Simulation summary

scalar-relativistic PBE0 run on neutral Te atom interacting with a neutral Ir atom in vacuum, zero of energy at infinitely separated atoms, lowest electronic state obtained (remark: not checked against measurements) finished: interaction energy at a separation of 0.4 Å = 8600.1 eV, interaction energy at a separation of 0.45 Å = 5978.8 eV, interaction energy at a separation of 0.5 Å = 4302.5 eV, interaction energy at a separation of 0.6 Å = 2390.8 eV, interaction energy at a separation of 0.7 Å = 1377.1 eV, interaction energy at a separation of 0.8 Å = 816.0 eV
scalar-relativistic CCSD(T) run on neutral Ca atom interacting with a neutral Tc atom in vacuum, zero of energy at infinitely separated atoms, lowest electronic state obtained (remark: not checked against measurements) finished: interaction energy at a separation of 0.7 Å = 522.9 eV, interaction energy at a separation of 0.8 Å = 308.9 eV, interaction energy at a separation of 0.9 Å = 185.6 eV, interaction energy at a separation of 1 Å = 115.4 eV, interaction energy at a separation of 1.1 Å = 73.43 eV, interaction energy at a separation of 1.2 Å = 47.21 eV